Calculated properties

RPBE ΔSCF on r2SCAN+rVV10 geometries run on adsorbate-free Ta (110) facet, Si atom (in C6H18N3Si; bonded to 3 N, and to Ta of the surface) of reacted SiH(NMe2)3 (split into C6H18N3Si (on Ta) and H (on Ta)), coverage 0.81 per nm² (remark: not checked against measurements; other products may be lower) finished: core-level Si 2p3/2 binding-energy shift (relative to Si bonded to H and 3 N in gaseous SiH(NMe2)3, after adding the adsorbate-free surface's work function) = -0.73 eV
DFT (r2SCAN) run on α-Al2O3, nitrogen on the oxygen site complexed with an interstitial copper atom, charge 0, atom: Al with 5 O at 1.83 to 2.17 Å and 1 N at 1.85 Å, 1.9 Å from the defect finished: net Bader charge on Al in the ground state = 2.50 e, Al Bader charge variation ΔQ with respect to the perfect lattice = -0.02 e
r2SCAN on HSE06 geometries run on w-AlN, silicon on the aluminum site complexed with zirconium on the aluminum site, charge +1, spin 1/2, about C1 symmetry, nucleus: Si with 4 N at 1.73 to 1.79 Å, part of the defect, 3.25 Å from the atom with the most spin (remark: the isotropic part lacks core polarization) finished: isotropic part of the ²⁹Si hyperfine tensor = -42.3 MHz, silicon-29 dipolar hyperfine coupling constant (A∥ − A_iso)/2 = -2.14 MHz
DFT (r2SCAN) run on amorphous oxide of In and Zn in the atomic ratio 1:2, In atom (bonded to 5 O; to 6 O without the defect; 2.62 Å from the defect) at an O vacancy with two H 4.1 and 4.2 Å away (charge 0; as two H on metals; the missing O was bonded to 4 In; the metals nearest to the vacant site are In at 2.3 Å, In at 2.6 Å, In at 2.6 Å, In at 2.8 Å and Zn at 3.0 Å) (remark: not checked against measurements; a learned potential made the glass; with the core hole its sign may differ) finished: initial-state In 1s core-level shift (CLS) from the mean In binding energy in the defect-free film = -0.26 eV, initial-state In 1s core-level shift (CLS) from the same atom's binding energy in the pristine structure = 0.04 eV